At the PBEsol level, a monoclinic Ca2WO5(001) slab (C2) (d_slab = 10.7 Å) shows a CBM depth below vacuum of 2.05 eV.
According to HSE06, the (001) surface of BaTeO4 (P21/c) (13.5 Å film) has a CBM depth below vacuum of 2.07 eV.
According to HSE06, a monoclinic TlInSe(100) slab (C2/m) (d_slab = 10.8 Å) has a CBM depth below vacuum of 3.18 eV.
According to r²SCAN, a tetragonal SrH4N2(001) slab (I41/amd) (d_slab = 8.2 Å) has a CBM depth below vacuum of 1.36 eV.
According to HSE06, a (001) slab of CaSn2Te3 (t_film ≈ 13 Å, surface ∥ parent {110}_cubic, outermost Te → Se) has a CBM depth below vacuum of 4.27 eV.
At the AM05 level, a monoclinic bismuth vanadate(100) slab (C2) (d_slab = 12.6 Å) shows a CBM depth below vacuum of 4.61 eV.
According to EV93, a rhombohedral YScCS(11-20) slab (R3m) (d_slab = 7.1 Å) has a CBM depth below vacuum of 2.17 eV.
At the r²SCAN level, an orthorhombic SrHN(010) slab (Pnma) (d_slab = 9.7 Å) shows a CBM depth below vacuum of 1.45 eV.